DFT results

Compound  System  Functional  Remark  Result
*Hf(NH2)F4 → *Hf(NH)F4 + *H on the Hf/N-terminated HfN(100) facet  -  rev-vdW-DF2  this method puts whole depositions too far uphill  ΔE_rxn (species adsorbed separately) -0.28 eV
amorphous Si2N2O with NH2, OH and NH surface densities of 1.7, 3.4 and 3.4 nm⁻², respectively  etch step (*N)(*O)2Si(OH) + H2O(g) → (*O)2Si(OH)2 + *NH (H2O breaking the Si-N back bond), at the Si atom initially coordinated to three O at 1.62, 1.63 and 1.63 Å and one N at 1.71 Å, breaking the 1.71 Å bond, 1.18 nm² supercell  HSE06-D3(BJ)//r2SCAN+rVV10  not checked against measurements; its edge-sharing tetrahedra may be unusually reactive; one patch of a glass that a learned potential made; one site of one small amorphous model; the surface is metastable, as it has a lower form  product energy minus the sum of the isolated reactant energies -0.22 eV
reaction SiH2Cl2* → SiH2Cl* + Cl* on Si-terminated NbSi2(10-12) precovered with 9.1 Cl per nm²  supercell area of 1.53 nm²  r2SCAN+rVV10//rev-vdW-DF2  not checked against measurements; the surface itself rearranges; the layer rearranges into a lower form than its reference; an adsorbed state may be short-lived; it may split as it lands; the layer rearranges into a higher form than its reference, and a lower one may exist; the layer has a lower arrangement that the search missed; the search may have missed a lower arrangement of the layer; may include a further rebuilding of the surface  ΔE_rxn (species adsorbed separately) 0.01 eV
hydrogen-passivated Si0.5Ge0.5(100)-2×1 surface with a single H bonded to every dimer atom  etch step (*Ge)2(*SiH)Ge• + Br2(g) → (*Ge)2(*SiH)GeBr + Br(g) (the dangling bond taking Br from Br2), cell area 1.22 nm²  HSE06-D3(BJ)//r2SCAN+rVV10  not checked against measurements; one random arrangement of the alloy; other bonds change too; without the halogen atom's spin-orbit coupling  net energy change from isolated reactants to isolated products -1.17 eV
the reaction N2O* → NO* + N* on Mo(110) precovered with 10.7 O per nm²  1.12 nm² cell  RPBE//rev-vdW-DF2  not checked against measurements; the layer rearranges into a higher form than its reference, and a lower one may exist; an adsorbed state may be short-lived; it may split as it lands; the layer has a lower arrangement that the search missed  ΔE_rxn (species adsorbed separately) -2.09 eV
elementary step cyclo[C(CH2CH3)(SiH3)CHCHCHCH]* → C5H4Et* + SiH3* on the CoSi2(110) surface terminated by both cobalt and silicon  -  optB88-vdW//rev-vdW-DF2  not checked against measurements  ΔE_rxn (species adsorbed separately) -0.66 eV
reaction Me-amd* + HI* → HMe-amd* + I* on Co(0001)  HMe-amd: N,N'-dimethylacetamidine, Me-amd: N,N'-dimethylacetamidinate  rev-vdW-DF2  not checked against measurements  ΔE_rxn (species adsorbed separately) -1.67 eV
Hf2Si2O5N2 glass  reaction Hf-O + H2 → Hf-H + H-O of one molecule with one Hf-O bond, at one 2.11 Å bond picked for a low product, with the attacked Hf bonded to 4 O and 2 N, and the leaving O to 3 Hf at angles of 91° and 122° to the bond  r2SCAN on r2SCAN+rVV10 geometries  the same calculation in r2SCAN+rVV10 missed its lab check on reaction energies; a learned potential made the glass; other bonds change too; the search is unsure in glasses with a metal  net reaction energy E_rxn (reference: molecule in vacuum and empty glass matrix, negative values favorable) -0.14 eV
elementary step CH3* → CH2* + H* on D0₂₃-type ZrAl3(110) with Al termination  -  rev-vdW-DF2  not checked against measurements  ΔE_rxn (species adsorbed separately) -0.19 eV
bond scission of adsorbed CCCHO that gives CHCC* and O* on rhodium (100)  -  optB88-vdW//rev-vdW-DF2  not checked against measurements  ΔE_rxn (species adsorbed separately) 0.54 eV
dissociation of adsorbed AlH(CH3)2 into adsorbed AlH(CH3) and CH3 on the Al/Ir-terminated IrAl(110) surface bearing 7.8 Cl atoms per nm²  supercell area of 1.02 nm²  optB88-vdW//rev-vdW-DF2  this method puts whole depositions too far uphill; an adsorbed state may be short-lived; it may split as it lands; the layer rearranges into a higher form than its reference, and a lower one may exist  ΔE_rxn (species adsorbed separately) -0.25 eV
reaction HI* + O* → OH* + I* on Al-terminated Ni2Al3(10-11)  -  RPBE//rev-vdW-DF2  not checked against measurements  ΔE_rxn (species adsorbed separately) -1.61 eV
step H2O* + Cl* → HCl* + OH* on Ru(0001) with a preadsorbed Cl coverage of 5.9 nm⁻²  supercell area of 1.02 nm²  rev-vdW-DF2  not checked against measurements  ΔE_rxn (species adsorbed separately) 1.23 eV
reaction Ti(C6H6)2* → Ti(cyclo[CCHCHCHCHCH])(C6H6)* + H* on Si/Ti-terminated Ti5Si3(0001)  -  optB88-vdW//rev-vdW-DF2  this method puts whole depositions too far uphill; the program warned about an electronic state  ΔE_rxn (species adsorbed separately) -2.42 eV
slab of Si(111) whose top-layer atoms are each capped with one H  etch step (*Si)2SiBr2 → the surface without it + SiBr2(g) (SiBr2 leaving; once the site has reacted with 1 HBr), cell area 1.15 nm²  r2SCAN+rVV10  this method missed its lab check on desorption  reaction energy for infinitely separated products 3.07 eV; energy required to desorb the volatile reaction product 0.59 eV
reaction CHCCHC* → 2 CHC* on Ni/Si-terminated NiSi(010) (axes b < a < c)  -  optB88-vdW//rev-vdW-DF2  not checked against measurements; the surface itself rearranges  ΔE_rxn (species adsorbed separately) 0.33 eV